DFT results

HISS predicts that the (11-20) facet of Ti2PdN (space group R-3m, rhombohedral) (d_slab = 5.9 Å) (remark: doubtful: it includes the strain energy of another functional's geometry) has a surface energy of 2.15 J m⁻².
PBEsol predicts that the (110) surface of CoNi4 (space group I4/m) (11.6 Å film) has a surface energy of 2.91 J m⁻².
r2SCAN+SOC gives the (110) surface of VW2Si6 (space group I4/mmm) (4.5 Å film) a surface energy of 2.26 J m⁻².
HSE06 predicts that the (11-20) facet of La2GaTe (space group R-3m, rhombohedral) (d_slab = 8.6 Å) (remark: doubtful: it includes the strain energy of another functional's geometry) has a surface energy of 0.89 J m⁻².
PBEsol predicts that the (001) facet of La2WN4 (space group Fddd, orthorhombic) (d_slab = 16.4 Å) has a surface energy of 0.98 J m⁻².
PET-OMat-S (machine-learned potential) gives the (100) surface of Y3InS (space group Cmcm) (3.9 Å film) (remark: doubtful) a surface energy of 1.03 J m⁻².
HISS gives the (100) facet of Pd3Cu7 (space group C2/m, monoclinic) (d_slab = 19.3 Å) (remark: doubtful: it includes the strain energy of another functional's geometry) a surface energy of 1.50 J m⁻².
LDA gives the (100) surface of IrPt4Pd3 (space group I4/mmm) (5.8 Å film) (remark: doubtful: it includes the strain energy of another functional's geometry) a surface energy of 2.69 J m⁻².
HSE12s predicts that the (110) facet of Ca5Pd4Ag (space group P4/mmm, tetragonal) (d_slab = 9.9 Å) (remark: doubtful: it includes the strain energy of another functional's geometry) has a surface energy of 0.67 J m⁻².
PBEsol gives the (110) facet of SrCaInN (space group Cmcm, orthorhombic) (d_slab = 10.6 Å) a surface energy of 0.89 J m⁻².
PBEsol predicts that the (11-20) surface of MgAcReO6 (space group P312) (7.9 Å film) has a surface energy of 0.93 J m⁻².
PBEsol gives the (0001) facet of Ir3Rh (space group P63/mmc, hexagonal) (d_slab = 11.0 Å) a surface energy of 2.65 J m⁻².